Simulation summary

PET-OMAD-S (machine-learned potential) run on Au2In2Sb (space group P-3m1) finished: lowest optical phonon at the zone centre (negative if imaginary) = 54.41 cm⁻¹